Simulation summary

CaPtN in P42/mmc
functional: r2SCAN
line resistivity at 8 nm linewidth and 300 K (square cross-section, r2SCAN): 5.6 μΩ·cm

strontium diazide (Sr(N3)2) in R-3m
functional: r2SCAN
cell volume per atom: 16 A^3/atom

PaCP in P4/nmm
functional: r2SCAN
D_calc: 9.66 g/cc
ΔE vs. competing phases: 405 meV atom⁻¹
cohesive energy per atom: 6.36 eV per atom
DOS(E_F): 0.32 per eV per atom

Lu3AlN in Pm-3m
functional: r2SCAN
formation enthalpy: -1.1 eV per atom

Tl3BiAs2 in R3m
functional: r2SCAN
cell volume per atom: 29 A^3/atom

BaPb2S3 in P-3m1
functional: r2SCAN+rVV10
cell volume per atom: 28 A^3/atom

SrZn(CN2)2 in Cmc21
functional: r2SCAN
D_calc: 3.39 g/cc
cohesive energy per atom: 5.28 eV per atom

Ge2PoO6 in P-31m
functional: an optimally tuned hybrid (PBE-based)
optimally tuned α_SR: 23.7 %
spread of the Wannier function used for tuning: 0.89 Å²

rhombohedral K2Sn2O3
functional: r2SCAN
net magnetic moment μ: 0.0 μ_B/atom

ScRh2Pb in Fm-3m
functional: PBEsol
formation enthalpy: -0.6 eV per atom

Mo4Rh3B4 in Fmmm
functional: PBE
cell volume per atom: 12 A^3/atom

AuInS2 in R-3m
functional: r2SCAN+rVV10
net magnetic moment μ: 0.0 μ_B/atom